Simulation summary

| Formula | Symmetry | Theory | Formation energy [eV/atom] |
|---|---|---|---|
| Al2TeSe | P-6m2 | r2SCAN+D4 | -0.60 |